DFT results

[DFT (PBEsol)] tristrontium dibismuthide (space group P-3m1), (11-20) surface plane, 8.4 Å film: E_surf = 0.52 J m⁻²
[hybrid DFT (HSE06)] Ag5Al4 (space group I4/mmm), (110) surface plane, 12.3 Å film (remark: doubtful: it includes the strain energy of another functional's geometry): E_surf = 0.90 J m⁻²
[optB88-vdW] Pd5Au (space group C2/m), (010) surface, 8.3 Å film (remark: doubtful: it includes the strain energy of another functional's geometry): E_surf = 1.84 J m⁻²
[HSEsol] SrTiNiAs2 (space group I-4m2), (100) surface, 3.9 Å film (remark: doubtful: it includes the strain energy of another functional's geometry): E_surf = 1.07 J m⁻²
[PET-OMat-S (machine-learned potential)] KNaPdS2 (space group Cmc21), (010) surface, 11.0 Å film: E_surf = 0.47 J m⁻²
[HSE03] rock-salt cerium monoxide, (001) surface plane, 12.3 Å film (remark: doubtful: it includes the strain energy of another functional's geometry): E_surf = 1.13 J m⁻²
[PET-OMAD-S (machine-learned potential)] Sc2N (space group P63mc), (11-20) surface plane, 8.0 Å film (remark: doubtful: the cells may differ in a second way, such as a distortion that only some of them made, so their differences needn't come from the stated change): E_surf = 1.60 J m⁻²
[SevenNet-l3i5 (machine-learned potential)] Ti6CoSe2 (space group P-62m), (10-10) surface plane, 5.9 Å film: E_surf = 0.82 J m⁻²
[hybrid DFT (HSE06)] Ti5WRu6 (space group Immm), (001) surface plane, 19.4 Å film (remark: doubtful: it includes the strain energy of another functional's geometry): E_surf = 2.61 J m⁻²
[DFT (r2SCAN)] Ba2TiS3Se (space group Immm), (010) surface plane, 9.8 Å film: E_surf = 0.41 J m⁻²
[DFT (PBEsol)] LaMnFeSi2 (space group I-4m2), (100) surface plane, 4.0 Å film: E_surf = 1.89 J m⁻²
[r2SCAN+D3(BJ)] RbScHgBr6 (space group P312), (11-20) surface plane, 7.1 Å film: E_surf = 0.15 J m⁻²
[PBEsol+D3(BJ)] halite (sodium chloride), (001) surface plane, 5.6 Å film: E_surf = 0.34 J m⁻²; vs measured: surface energy 0.3 J/m² ((001) face, extrapolated to 0 K, cleavage or contact angle)
[hybrid DFT (HSE06)] MnFeAs (space group P-62m), (10-10) surface plane, 5.4 Å film (remark: doubtful: it includes the strain energy of another functional's geometry): E_surf = 0.67 J m⁻²
[SG4] ordered Mg0.5Hg0.25Zn0.25Te (space group P3m1), (11-20) surface plane, 4.5 Å film (remark: doubtful: it includes the strain energy of another functional's geometry): E_surf = 0.21 J m⁻²
[PET-MAD-S 1.6 (machine-learned potential)] Si4C3Ge (space group Pmc21), (010) surface, 11.3 Å film: E_surf = 1.54 J m⁻²
[AM05] WMo (space group Amm2), (010) surface, 4.4 Å film (remark: doubtful: it includes the strain energy of another functional's geometry): E_surf = 3.36 J m⁻²
[vdW-DF-C09] LiBaGaP2 (space group C2/m), (001) surface, 8.3 Å film (remark: doubtful: it includes the strain energy of another functional's geometry): E_surf = 0.72 J m⁻²
[hybrid DFT (HSE06)] CaLaS2 (space group P4/mmm), (110) surface plane, 8.6 Å film (remark: doubtful: it includes the strain energy of another functional's geometry): E_surf = 0.53 J m⁻²
[hybrid DFT (HSE06)] SnHg3S4 (space group I-42m), (100) surface plane, 6.0 Å film (remark: doubtful: it includes the strain energy of another functional's geometry): E_surf = 0.11 J m⁻²
[DFT (LDA)] Rh2Cu2Zn3 (space group R-3m), (0001) surface plane, 18.1 Å film (remark: doubtful: it includes the strain energy of another functional's geometry): E_surf = 1.71 J m⁻²
[DFT (r2SCAN)] ordered Mg0.5Cd0.5S0.5Se0.5 (space group Pmn21), (100) surface plane, 4.2 Å film: E_surf = 0.41 J m⁻²
[DFT (LDA)] AuCuSn2 (space group P-3m1), (10-10) surface plane, 7.3 Å film (remark: doubtful: it includes the strain energy of another functional's geometry): E_surf = 1.07 J m⁻²
[PET-OMat-S (machine-learned potential)] MgRh2Si (space group Cmcm), (001) surface plane, 10.5 Å film: E_surf = 1.76 J m⁻²